Computed values

Calculations on Na6BaI8 (space group Fm-3m) with r2SCAN+rVV10 shifted to the HSE06 gap yield an onset of direct absorption at 10 per μm of 5.26 eV, a direct absorption at 589 nm of 0.00 per μm and an efficiency of an ideal solar cell 0.5 μm thick by direct absorption of 0.0 %.
With r2SCAN+U shifted to the HSE06 gap, we obtain for CaUGe2O7 (space group C2, monoclinic) a refractive index at long wavelengths of 1.79, an electronic permittivity of 3.21, a refractive index at 589 nm of 1.82, a birefringence at long wavelengths of 0.030, a birefringence at 589 nm of 0.031 and a Abbe number of 41.